Calculated properties

Formula, Case, Method, Remark, net growth per cycle (GPC) of Mo at 400 °C [atoms/nm²]
"thermal ALD of Mo on Mo(321) from Mo(CO)6, then O3", "doses: 10 Pa for 2 s then 100 Pa for 10 s, with 5 s purges", a mean-field microkinetic model on RPBE//rev-vdW-DF2 (worse than guessing on published processes), "this model missed its lab check; the growth of metal is probably false, as such processes give oxides; every site acts as a step edge in the model; the model has no sink for the precursor's carbon, so any that stays limits growth; saturation is unsure, as dense layers rebuild the surface; unlimited, CVD-like growth from an endless supply of gas, with solid Mo2C favoured", 28000